compound  case  functional  remark  result
a Ge dangling bond (backed by two Ge and one O) near the interface of GeO2 on Ge(001)  0.9 Å into the Ge from interface 1, total charge 0, reaction: Ge• + H2O → Ge-OH + H  HISS  one path at one site in one model; the released atom ends up bonded, not free; an end point may not be fully relaxed; the path dips below its start; not checked against measurements  ΔE$_{IS}$ vs. DB⁰ + H$_2$O(g) 0.18 eV
a Si dangling bond (backed by three O) near the interface of SiO2 on the polar faces of 4H-SiC  4.6 Å into the amorphous SiO2 from interface 1, the Si face, (0001), of 4H-SiC against SiO2, total charge 0, reaction: Si• + H2O → Si-OH + H  r2SCAN  one path at one site in one model; not checked against measurements  ΔE$_{IS}$ vs. DB⁰ + H$_2$O(g) -0.25 eV; E$_{FS}$ relative to neutral DB + H$_2$O(g) -0.73 eV
near-interface Si dangling bond (back bonds: 2 Si, 1 O) in HfO$_2$ on Si(001)  0.4 Å into the Si from interface 1, the upper (001) face of Si against HfO2, total charge 0, reaction: Si• + H2O → Si-OH + H  HSE06  one path at one site in one model; the released atom ends up bonded, not free; an end point may not be fully relaxed; the path dips below its start; not checked against measurements  ΔE$_{IS}$ vs. DB⁰ + H$_2$O(g) -0.13 eV
Si dangling bond with mixed Ge/O/Si backbonding near the interface of a HfO$_2$/SiO$_2$ stack on Si$_{0.5}$Ge$_{0.5}$(001) pseudomorphic to Si  0.7 Å into the Si0.5Ge0.5 from interface 1, the upper (001) face of Si0.5Ge0.5 against SiO2, total charge 0, reaction: Si• + H2O → Si-OH + H  r2SCAN  one path at one site in one model; the released atom ends up bonded, not free; not checked against measurements  ΔE$_{IS}$ vs. DB⁰ + H$_2$O(g) -1.64 eV; transition-state energy, E$_{TS}$, with the bare neutral dangling bond and H$_2$O in the gas phase as the energy zero 0.29 eV
silicon dangling bond with two N neighbors and one O neighbor, near the interface between Si(001) and Si$_2$N$_2$O  3.5 Å into the amorphous Si2N2O from interface 1, total charge 0, reaction: Si• + H2O → Si-OH + H  r2SCAN  one path at one site in one model; the released atom ends up bonded, not free; not checked against measurements  ΔE$_{IS}$ vs. DB⁰ + H$_2$O(g) -0.19 eV; transition-state energy, E$_{TS}$, with the bare neutral dangling bond and H$_2$O in the gas phase as the energy zero 0.93 eV; E$_{FS}$ relative to neutral DB + H$_2$O(g) -0.33 eV
a Si dangling bond (backed by two Si and one O) near the interface of HfO2/SiO2 on Si(001)  0.6 Å into the Si from interface 1, the upper (001) face of Si against SiO2, total charge 0, reaction: Si• + H2O → Si-OH + H  HSE06  one path at one site in one model; the molecule starts bonded to another atom; the released atom ends up bonded, not free; an end point may not be fully relaxed; not checked against measurements  ΔE$_{IS}$ vs. DB⁰ + H$_2$O(g) -1.46 eV
a Si dangling bond (backed by two N and one O) near the interface of Si4O5N2 on Si(001)  1.9 Å into the amorphous Si4O5N2 from interface 1, total charge 0, reaction: Si• + H2O → Si-OH + H  HSE06  one path at one site in one model; an end point may not be fully relaxed; the path dips below its start; not checked against measurements  ΔE$_{IS}$ vs. DB⁰ + H$_2$O(g) -0.20 eV
threefold-coordinated Ga atom with one dangling bond and three N neighbours, near the interface between SiO$_2$ and the polar faces of GaN  0.7 Å into the GaN from interface 1, the Ga face, (0001), of GaN against SiO2, total charge 0, reaction: Ga• + H2O → Ga-OH + H  r2SCAN+rVV10  one path at one site in one model; the released atom ends up bonded, not free; may include a change elsewhere in the stack; not checked against measurements  ΔE$_{IS}$ vs. DB⁰ + H$_2$O(g) -1.65 eV; transition-state energy, E$_{TS}$, with the bare neutral dangling bond and H$_2$O in the gas phase as the energy zero -0.10 eV
silicon dangling bond backed by two Si and one Ge near the interface of HfO$_2$/SiO$_2$ on Si$_{0.75}$Ge$_{0.25}$(001) biaxially strained to Si  0.4 Å into the Si0.75Ge0.25 from interface 1, the upper (001) face of Si0.75Ge0.25 against SiO2, total charge 0, reaction: Si• + H2O → Si-OH + H  r2SCAN  one path at one site in one model; the released atom ends up bonded, not free; an end point may not be fully relaxed; the start differs between HSE06 and r2SCAN; not checked against measurements  ΔE$_{IS}$ vs. DB⁰ + H$_2$O(g) -0.20 eV
Ge dangling bond backed by two Si and one Ge near the interface of SiO$_2$ on relaxed Si$_{0.25}$Ge$_{0.75}$(001)  1.4 Å into the Si0.25Ge0.75 from interface 1, total charge 0, reaction: Ge• + H2O → Ge-OH + H  RPBE  one path at one site in one model; the released atom ends up bonded, not free; not checked against measurements  ΔE$_{IS}$ vs. DB⁰ + H$_2$O(g) 0.65 eV; transition-state energy, E$_{TS}$, with the bare neutral dangling bond and H$_2$O in the gas phase as the energy zero 2.00 eV; E$_{FS}$ relative to neutral DB + H$_2$O(g) 1.20 eV
SiO$_2$ on strained Si$_{0.75}$Ge$_{0.25}$(001), lattice-matched in-plane to Si  Si dangling bond (backed by two Si and one Ge, a centre of the Pb family) near the interface, 0.9 Å into the Si0.75Ge0.25 from interface 1, total charge 0, reaction: Si• + H2O → Si-OH + H  RPBE  one path at one site in one model; the released atom ends up bonded, not free; not checked against measurements  ΔE$_{IS}$ vs. DB⁰ + H$_2$O(g) 0.28 eV; transition-state energy, E$_{TS}$, with the bare neutral dangling bond and H$_2$O in the gas phase as the energy zero 1.25 eV
interface of SiO$_2$ on Si$_{0.5}$Ge$_{0.5}$(001) (strained to match Si) with a nearby Si dangling bond whose three back bonds go to Ge, O and Si  0.7 Å into the Si0.5Ge0.5 from interface 2, total charge 0, reaction: Si• + H2O → Si-OH + H  r2SCAN  one path at one site in one model; the released atom ends up bonded, not free; not checked against measurements  ΔE$_{IS}$ vs. DB⁰ + H$_2$O(g) 0.78 eV; transition-state energy, E$_{TS}$, with the bare neutral dangling bond and H$_2$O in the gas phase as the energy zero 0.90 eV
silicon dangling bond with three oxygen back bonds near the interface between SiO$_2$ and Si(001) (model 3)  3.6 Å into the amorphous SiO2 from interface 2, total charge 0, reaction: Si• + H2O → Si-OH + H  RPBE  one path at one site in one model; the released atom ends up bonded, not free; not checked against measurements  ΔE$_{IS}$ vs. DB⁰ + H$_2$O(g) 0.14 eV; transition-state energy, E$_{TS}$, with the bare neutral dangling bond and H$_2$O in the gas phase as the energy zero 0.97 eV
DB_As (back bonds to two Ga) near the interface between Al$_2$O$_3$ and (001)-oriented GaAs with As termination  0.7 Å into the GaAs from interface 1, the upper As-terminated (001) face of GaAs against Al2O3, total charge 0, reaction: among the atoms of As• + H2O, a step that breaks O-H and forms As-H and Al-O  r2SCAN  one path at one site in one model; the reactants have a lower arrangement; not checked against measurements  ΔE$_{IS}$ vs. DB⁰ + H$_2$O(g) -0.81 eV
dangling bond on an As atom bonded to one Al, one Ga and one In, near the interface of Al$_2$O$_3$ with As-terminated In$_{0.5}$Ga$_{0.5}$As(001)  1.1 Å into the In0.5Ga0.5As from interface 1, the upper As-terminated (001) face of In0.5Ga0.5As against Al2O3, total charge 0, reaction: among the atoms of As• + H2O, a step that breaks O-H and forms As-H  r2SCAN  one path at one site in one model; may include a change elsewhere in the stack; not checked against measurements  ΔE$_{IS}$ vs. DB⁰ + H$_2$O(g) -0.57 eV